Within RPBE//rev-vdW-DF2, the dissociation step *CH$_3$CHC(O)CHCCHCHC → *CH$_3$CHC(O)CHC + *CHCHC on the (0001) facet of Ru is found to have a forward barrier E$_a$,fwd, referenced to the adsorbed reactant of 1.04 eV.

the formation of Mo(NH$_2$)Br$_2$* and Br* from Mo(NH$_2$)Br$_3$* on the Mo/N-terminated β-Mo$_2$N(001) slab was studied in r2SCAN+rVV10//rev-vdW-DF2 (remark: the same calculation in rev-vdW-DF2 missed its lab check; may include the slab's own magnetism), where its forward barrier E$_a$,fwd, referenced to the adsorbed reactant equals 0.71 eV.

Within r2SCAN+rVV10//rev-vdW-DF2, the reaction SiClN(CH3)2* → SiN(CH3)2* + Cl* on Si-terminated PtSi(011) (axes b < a < c) (remark: the same calculation in rev-vdW-DF2 missed its lab check) is found to have a forward barrier E$_a$,fwd, referenced to the adsorbed reactant of 0.88 eV.

Within r2SCAN+rVV10//rev-vdW-DF2, H atom transfer from adsorbed SiH$_2$F$_2$ to the Si-terminated NiSi$_2$(111) surface, leaving SiHF$_2$* (remark: the same calculation in rev-vdW-DF2 missed its lab check) is found to have a forward barrier E$_a$,fwd, referenced to the adsorbed reactant of 0.61 eV and an E$_a$,app (from the gas-phase reactant) of 0.38 eV.

Within r2SCAN+rVV10//rev-vdW-DF2, the surface reaction BH$_2$F_ads → BHF_ads + H_ads on single-crystal Mo(110) (remark: the same calculation in rev-vdW-DF2 missed its lab check) is found to have a forward barrier E$_a$,fwd, referenced to the adsorbed reactant of 0.01 eV and an E$_a$,app (from the gas-phase reactant) of -2.28 eV.

Within RPBE//rev-vdW-DF2, breakdown of Ti(NH$_2$)Br$_4$ already adsorbed on N/Ti-terminated TiN(100) into TiBr$_4$* and NH$_2$* is found to have a forward barrier E$_a$,fwd, referenced to the adsorbed reactant of 1.13 eV.

Within RPBE//rev-vdW-DF2, H loss from CHNH* to give CNH* and H* on the Si-terminated (210) facet of HfSi (axis convention b < c < a) is found to have a forward barrier E$_a$,fwd, referenced to the adsorbed reactant of 0.85 eV.

the reaction Rh(Cp)* → Rh* + (Cp)* on Rh(111) precovered with 7.9 CO per nm² (cell cross-section 1.01 nm^2) was studied in r2SCAN+rVV10//rev-vdW-DF2 (remark: the same calculation in rev-vdW-DF2 missed its lab check on clean surfaces' barriers; a lower path may have been missed; DFT didn't follow the whole path; the slab's lower magnetic state isn't used), where its forward barrier E$_a$,fwd, referenced to the adsorbed reactant equals 1.37 eV and its activation barrier for the back reaction starting from separately adsorbed products equals 1.06 eV.

Within rev-vdW-DF2, the reaction AlH(CH3)2* → AlH(CH3)* + CH3* on Al-terminated RuAl(100) precovered with 22.3 Ru per nm² (1.07 nm² cell) (remark: this method missed its lab check on clean surfaces' barriers; a bond is so stretched that an adsorbate may be little more than its pieces; the program warned about an electronic state; an adsorbed state may be short-lived; it may split as it lands; the barrier may be far too high, as the path may not begin at the reactant's lowest pose; the layer is metastable; further bonds break past the saddle) is found to have a forward barrier E$_a$,fwd, referenced to the adsorbed reactant of 0.34 eV.

Within optB88-vdW//rev-vdW-DF2, Cl atom transfer from adsorbed SiCl$_2$ to the Si-terminated C54-TiSi$_2$(111) surface, leaving SiCl* (remark: the same calculation in rev-vdW-DF2 missed its lab check; the saddle has no imaginary mode on a rigid slab; the surface itself rearranges) is found to have a forward barrier E$_a$,fwd, referenced to the adsorbed reactant of 0.54 eV and an E$_a$,app (from the gas-phase reactant) of -1.36 eV.

Within rev-vdW-DF2, I2* → 2 I* on Si-terminated tetragonal MoSi$_2$(112) (remark: this method missed its lab check; the saddle is mainly another motion than the bond's breaking) is found to have a forward barrier E$_a$,fwd, referenced to the adsorbed reactant of 0.06 eV and an E$_a$,app (from the gas-phase reactant) of -1.21 eV.

Within rev-vdW-DF2, the reaction cyclo[C(CH2CH3)CH2CH2CHCH]* → EtCpH* + H* on Ir(111) (EtCpH: 1-ethylcyclopentadiene) (remark: this method missed its lab check) is found to have a forward barrier E$_a$,fwd, referenced to the adsorbed reactant of 0.31 eV.

Within rev-vdW-DF2, the dissociation of adsorbed SiI$_3$OCH$_3$ into adsorbed CH$_3$O and SiI$_3$ on the Si-terminated NbSi$_2$(10$\bar{1}$2) surface (remark: this method missed its lab check; the path may rise further; a lower path, on which other bonds change too, may exist; only an estimate, as no saddle converged; further bonds break past the saddle) is found to have a forward barrier E$_a$,fwd, referenced to the adsorbed reactant of 0.26 eV and an E$_a$,app (from the gas-phase reactant) of -0.56 eV.

the reaction CH2N* → HCN* + H* on Cu(111) was studied in r2SCAN+rVV10//rev-vdW-DF2 (remark: the same calculation in rev-vdW-DF2 missed its lab check), where its forward barrier E$_a$,fwd, referenced to the adsorbed reactant equals 1.21 eV.

the reaction Ni(CH3N(CH2)CH2CH2N(CH3)CH3)* → Ni* + CH3N(CH2)CH2CH2N(CH3)CH3* on Ni/Si-terminated NiSi(111) was studied in RPBE//rev-vdW-DF2 (remark: the surface itself rearranges), where its forward barrier E$_a$,fwd, referenced to the adsorbed reactant equals 0.96 eV.

the formation of cyclo[C(CH$_3$)(SiH$_2$)CHCHCHCH]* and H* from cyclo[C(CH$_3$)(SiH$_3$)CHCHCHCH]* on the Sc/Si-terminated ScSi(010) slab (bulk axes c < a < b) was studied in r2SCAN+rVV10//rev-vdW-DF2 (remark: the same calculation in rev-vdW-DF2 missed its lab check; the program warned about an electronic state; it probably has a faster way to split), where its forward barrier E$_a$,fwd, referenced to the adsorbed reactant equals 0.37 eV and its E$_a$,app (from the gas-phase reactant) equals -1.85 eV.